Simulation summary

PBEsol predicts that FeRuPt4Ni4 [P4mm] (-0.75% biaxial strain in the (110) plane) has a lattice constant a of 2.677 Å, a lattice constant c of 17.68 Å, a density of 15.37 g/cm³, a mean distance to the nearest neighbour of 2.553 Å, a shortest distance from Ru to its first shell of neighbours of 2.673 Å and a longest distance from Ru to its first shell of neighbours of 2.694 Å.
r²SCAN predicts that Hg5Cu4Mn [P4/mmm] (biaxially strained by -2.4% in the (001) plane) has a lattice constant a of 3.064 Å, a lattice constant c of 17.60 Å, a density of 13.18 g/cm³, a mean distance to the nearest neighbour of 2.779 Å, a shortest distance from Hg to its first shell of neighbours of 2.762 Å and a longest distance from Hg to its first shell of neighbours of 3.831 Å.
PBEsol predicts that Ni2Pd3Co2 [R3m] has a lattice constant a of 2.622 Å, a lattice constant c of 43.88 Å, a density of 10.57 g/cm³ and a mean distance to the nearest neighbour of 2.522 Å.
r²SCAN predicts that PbGe2SSe2 [Imm2] has a lattice constant a of 3.943 Å, a lattice constant b of 5.755 Å, a lattice constant c of 13.21 Å, a density of 6.011 g/cm³, a mean distance to the nearest neighbour of 2.657 Å and a shortest distance from S to its first shell of neighbours of 2.753 Å.
r²SCAN predicts that Y5CSe4 [I4/m] has a lattice constant a of 8.949 Å, a lattice constant c of 5.645 Å, a density of 5.674 g/cm³ and a mean distance to the nearest neighbour of 2.659 Å.
r²SCAN predicts that high-pressure clinoenstatite (MgSiO3) [C2/c] (+2% biaxial strain in the (100) plane) has a lattice constant a of 9.394 Å, a lattice constant b of 8.975 Å, a lattice constant c of 5.087 Å, a density of 3.206 g/cm³, a mean distance to the nearest neighbour of 1.702 Å and a shortest distance from Mg to its first shell of neighbours of 1.994 Å. Measurements on unstrained MgSiO3 (enstatite, Pbca) find a density of 3.19 g/cm³ (initial density before shock).
r²SCAN predicts that NbWMo [C2/m] (at 8 GPa) has a lattice constant a of 9.509 Å, a lattice constant b of 4.480 Å, a lattice constant c of 5.507 Å, a density of 12.92 g/cm³, a mean distance to the nearest neighbour of 2.731 Å and a shortest distance from Mo to its first shell of neighbours of 2.722 Å.
r²SCAN gives CoBaC2O6 [R-3m] (spin-unpolarized) a lattice constant a of 4.937 Å, a lattice constant c of 16.58 Å, a density of 4.503 g/cm³ and a mean distance to the nearest neighbour of 1.521 Å.